Computed values

Task: estimate the PBEsol at r2SCAN's lattice result for a single vacancy neighboring F in an interstitial position (Vac<sub>Si</sub>–F<sub>i</sub>) in Si (charge state +1, Cs symmetry) (remark: the structure may be metastable in r2SCAN).
Answer: F-Si bond distance at the defect in the 64-site cell with one k-point 1.679 Å

Q: What does PBEsol at r2SCAN's lattice give for C-site F (FC) in 4H-SiC (4H polytype, charge state -1, point group Cs)?
A: The d(F–Si) at the defect is 1.655 Å.

Q: What does r2SCAN+rVV10 give for an F atom (bonded to Si of the surface) of reacted NF3 (split into CH3F2N (with CH3 from the slab, with no bond to the surface) and F (on Si)) on α-cristobalite SiO2(101) with 4.9 Si-CH3 per nm² (coverage 0.61 per nm²) (remark: other products may be lower)?
A: The fluorine–silicon bond distance to the surface is 1.59 Å and the height relative to the topmost heavy atom of the surface before adsorption is -0.9 Å.